Calculated properties

crystal & space group & system & method & remark & result \\
\hline
hcp Ni & - & +0.75% shear strain between [0001] and [1-100] & EAM (force field) & - & strain energy E_s 0.093 meV per atom; shearing stress 0.364 GPa \\
orthorhombic RbPbBr3 & Pnma & - & HSE06@PBE & - & calculated band gap 3.58 eV \\
Cd4ZnO5 & I4 & - & GGA-PBEsol & - & cell volume per atom 12.4 Å³ per atom \\
TaTi3Se6Te2 & P-6m2 & - & LDA & - & DOS near E_F (about ±0.4 eV) 0.692 states/eV per atom \\
tetragonal Tl2VSCl5 & I4mm & +1% biaxial strain in the (001) plane & PBEsol+DMFT & - & maximum PM-phase persistent d-shell moment 0.036 μB; largest instantaneous d-shell magnetic moment 1.625 μB \\
cubic ordered Ta0.625Nb0.375 & Im-3m & - & PET-OMat-S (machine-learned potential) & without LO-TO splitting & maximum zone-center phonon frequency (no LO-TO splitting) 187 cm-1 \\
rhombohedral Ba3Ga2O6 & R-3c & - & SevenNet-0+D3(BJ) (machine-learned potential) & without LO-TO splitting & maximum zone-center phonon frequency (no LO-TO splitting) 642 cm-1 \\
cubic Cr6RuPd & Pm-3 & - & MACE-MPA-0 (machine-learned potential) & - & lowest optical phonon frequency at Γ (imaginary shown as negative) 73.18 cm-1 \\
Ba3Mg2Cu2Bi4 & P-3m1 & +2% biaxial strain in the (0001) plane & SevenNet-l3i5+D3(BJ) (machine-learned potential) & - & strain energy E_s 5.668 meV per atom; half-trace of the in-plane stress tensor (compression negative) 1.414 GPa \\
rhombohedral RbFeF6 & R-3m & on the lattice of RbRuF6 & PBEsol+U+SOC & - & maximum site-projected spin moment 2.715 μB; largest magnitude of the atomic orbital moment μ_L 0.004 μB \\
monoclinic Si5C & P2/m & -2.25% biaxial strain in the (001) plane, other dimensions held & GGA-PBEsol & - & DOS near E_F (about ±0.4 eV) 0.151 states/eV per atom \\
trigonal ordered CdPbSe1.5Te0.5 & P3m1 & on the lattice of Cd2Hg2Se3Te & HSE & - & calculated minimum direct band gap 2.051 eV; median energy of optical transitions 5.034 eV \\